DFT results

* NaCrSe2 (P-3m1), 4.5 GPa: optPBE-vdW largest spin moment on one atom 2.950 μB, magnetocrystalline anisotropy (positive for an easy axis) 0.005 meV/atom, magnetocrystalline anisotropy per volume (positive for an easy axis) 0.043 MJ/m³, orbital moment of the most magnetic element 0.005 μB [observed: NaCrSe2 (R-3m) at ambient pressure: ordered moment 2.3 μB (for Cr, neutron diffraction)]
* CaMgSb (I4/mmm), -3% uniaxial strain along [001], other dimensions held: PET-OMat-S (machine-learned potential) energy relative to the unstrained cell 7.327 meV/atom, uniaxial stress, positive in tension -2.995 GPa
* TiCo3B2 (P6/mmm): hybrid DFT (HSE06) (remark: doubtful) volume 10 Å³/atom
* NbWS2Se2 (P-3m1): HSE06+D3(BJ) formation energy -0.9 eV/atom
* CoCu4In (F-43m): DFT (r2SCAN) (remark: doubtful: the cells may be in different spin or electronic states, so their differences needn't come from the stated change) volume 13 Å³/atom
* hcp lithium: DFT (PBEsol) (remark: doubtful) density of states within about 0.2 eV of the Fermi level 0.491 states/eV per atom, transverse speed of sound in a polycrystal 3.172 km/s, elastic Debye temperature 387.9 K [observed: Debye temperature 355 K (hcp, calorimetric, low-temperature limit); Li (Im-3m): transverse speed of sound 2820 m/s (at 12 MHz)]
* Na2TlNbO4 (I-42m): DFT (PBEsol) formation energy -2.0 eV/atom
* C18H10O4 (P-1): rVV10 lowest optical phonon at the zone centre (negative if imaginary) 56.21 cm⁻¹
* Sb7O5F11 (C2): DFT (r2SCAN) electron effective mass 1.26 m_e
* ordered WTe0.25S1.75 (R3m): GFN1-xTB (tight binding) (remark: doubtful: it relaxed to a cell whose proportions differ from the given one's by over 8%) electron effective mass 0.89 m_e
* Mg2Zn3Se4Te (Imm2): DFT-LDA (remark: doubtful: it includes the strain energy of another functional's geometry) formation energy -0.7 eV/atom
* ordered Pd4Te0.5Se0.5 (C2), biaxial ε_∥ = +2%, (001) plane: DFT (PBEsol) density of states within about 0.2 eV of the Fermi level 0.677 states/eV per atom, energy relative to the unstrained cell 3.957 meV/atom, mean in-plane stress, positive in tension 1.951 GPa
* RuIr3 (Pm-3m), at the lattice parameters of FeIr3: MS2 (remark: doubtful) mean Fermi velocity 7.046 10⁵ m/s
* stillwellite-type lead borophosphate: HSE06+BSE binding energy of the lowest direct exciton 0.794 eV, energy of the lowest bright exciton 5.447 eV, refractive index at 589 nm with excitons 1.960
* MgPt2Ni (P4/mmm), spins alternating (100) planes: hybrid DFT (HSE06) (remark: doubtful: it includes the strain energy of another functional's geometry) energy relative to the ferromagnetic start -28.16 meV per Ni atom
* MnFe2Co4Pd2 (P3m1): PBEsol+DMFT largest lasting moment of a d shell in the paramagnet 2.141 μB, largest instantaneous moment of a d shell 2.685 μB
* InAl4N2Sb3 (R3m): DFT (r2SCAN) density of states within about 0.2 eV of the Fermi level 0.163 states/eV per atom
* cubic germanium telluride: r2SCAN+rVV10 median energy of the optical transitions 1.218 eV
* TiIr2B4 (Immm): MS-PBEl density of states within about 0.2 eV of the Fermi level 0.295 states/eV per atom
* Ba3V2O8 (barium orthovanadate) (R-3m), uniaxial [1-100] strain of +1%, laterally clamped: DFT (r2SCAN) median energy of the optical transitions 7.960 eV, energy relative to the unstrained cell 0.427 meV/atom, uniaxial stress, positive in tension 1.099 GPa
* ordered In2Se0.5S0.5 (Amm2), biaxial ε_∥ = +1%, (001) plane: MACE-MPA-0 (machine-learned potential) energy relative to the unstrained cell 0.606 meV/atom, mean in-plane stress, positive in tension 0.350 GPa
* FeGaSi2 (Cmcm): DFT (PBEsol) volume 13 Å³/atom
* Ga2TeSe2 (P1), biaxial ε_∥ = +2.4%, (001) plane: HSEsol calculated smallest direct gap 1.859 eV
* Au7Co (Fm-3m): HSE03 (remark: not the ground state) density of states within about 0.2 eV of the Fermi level 0.282 states/eV per atom, spin polarisation near the Fermi level -0.67 %, elastic constant C11 166.4 GPa, elastic constant C12 132.6 GPa, elastic constant C44 43.43 GPa, largest spin moment on one atom 2.122 μB